Calculated properties

According to r2SCAN, La1 O8 Si2 Ta1 (space group I-4m2) (remark: doubtful) has an average electron effective mass of 2.41 m₀.